rMS-RPBEl gives theta-Al2O3 in C2/m a calculated smallest valence-to-conduction band gap at the same k-point of 5.549 eV. In the lab, Al2O3 (α (corundum), R-3c) shows a band gap of 9.0 eV (approximate value).
HSE predicts that Rb<sub>2</sub>TlGaSe<sub>6</sub> in Cm (cell parameters taken from K<sub>2</sub>TlGaSe<sub>6</sub>) has a calculated smallest valence-to-conduction band gap at the same k-point of 0.738 eV.
HSE predicts that RbIrSe<sub>2</sub> in P-3m1 has a calculated smallest valence-to-conduction band gap at the same k-point of 2.214 eV.
mBJ predicts that Hg2ZnSeTe2 in Imm2 (at 6 GPa) has a calculated smallest valence-to-conduction band gap at the same k-point of 0.654 eV.